Simulation summary

When the ordered Ba$_{0.75}$Sr$_{0.25}$ (001) surface (Cmcm) (film thickness 13.7 Å) is calculated with r2SCAN meta-GGA, the near-Fermi-level density of states (DOS, window half-width ≈ 0.2 eV) is 1.361 states/eV per atom.
When the Ga$_2$PdPtCa (100) surface (P4/nmm) (film thickness 4.1 Å) is calculated with HISS, the calculated band gap is 0.00 eV.
We ran HISS on a substitutional Ge impurity at the Ta site (13-fold site) in Ta$_2$Se (P4/nmm) (6.25% Ge-doped) and found that its near-Fermi-level density of states (DOS, window half-width ≈ 0.4 eV) is 0.377 states/eV per atom.
We ran HSE06 hybrid DFT on the Al$_3$GaP$_2$Sb$_2$ (010) surface (Cm) (film thickness 4.1 Å) and found that its calculated band gap is 2.34 eV.
We ran rVV10 on a sheet of Zr4TaS10 (C2/m) (1 layer) and found that its ΔE$_f$ is -1.48 eV per atom.
We ran GGA-PBEsol on the Ti$_3$Sb (111) surface (Pm-3m) (film thickness 7.1 Å) and found that its near-Fermi-level density of states (DOS, window half-width ≈ 0.2 eV) is 1.377 states/eV per atom.
We ran GGA-PBEsol on the (11-20) surface of HfTaNb2C4 (R3m) (6.3 Å film) and found that its work function φ is 4.01 eV.
We ran HSE06 hybrid DFT on the neutral Zr vacancy in Ni$_7$Zr$_4$Ge$_6$ (Im-3m) (supercell size: 34 atoms, reference: pure elements) (remark: doubtful: it includes the strain energy of another functional's geometry) and found that its defect formation enthalpy ΔH$_f$ is 3.00 eV.
We ran HSE06 hybrid DFT on YMg$_{15}$ (P-6m2) and found that its near-Fermi-level density of states (DOS, window half-width ≈ 0.4 eV) is 0.402 states/eV per atom.
We ran PBEsol+U on Cd substituting for Mn in H2MnPCO6 (C2/m) (1 in 4) and found that its net spin magnetic moment per cell is 15 μB and its largest on-site spin moment is 4.711 μB.
When a neutral Fe-on-Pt antisite in Pt$_2$CoFe$_5$ (I4/mmm) (supercell size: 32 atoms, reference: pure elements) is calculated with PET-OMat-S (machine-learned potential), the defect formation enthalpy ΔH$_f$ is 1.02 eV.
When a substitutional Al impurity at the Sn site (site 2 of 3) in Sn$_3$SbBi$_3$ (P-1) (8.33% Al-doped) is calculated with r2SCAN meta-GGA, the a-axis lattice constant is 7.072 Å, the lattice parameter b is 6.967 Å, the unit cell dimension c is 9.338 Å, the mean distance between the dopant and its 6 nearest neighbours is 2.978 Å and the change in average atomic volume is -1.160 %.
We ran r2SCAN meta-GGA on a substitutional Sn impurity at the Ta site in TaBiBa$_2$O$_6$ (R-3) (1 out of 4) and found that its largest on-site spin moment is 0.070 μB.
We ran HISS on a substitutional H impurity at the O site (next to 2 Cu) in Sr$_2$CuO$_3$ (distrontium copper trioxide) (Immm) (16.7% H-doped) and found that its near-Fermi-level density of states (DOS, window half-width ≈ 0.4 eV) is 0.147 states/eV per atom.
When TaAlTiNaO$_6$ (R3) is calculated with PBEsol0, the net spin moment is 0.10 Bohr magnetons per atom.
We ran r2SCAN meta-GGA on a substitutional S impurity at the Cl site (site 1 of 3) in CsAlCl$_4$ (cesium aluminum chloride) (Pnma) (1 out of 32) and found that its net spin magnetic moment per cell is 1 μB and its largest on-site spin moment is 0.568 μB.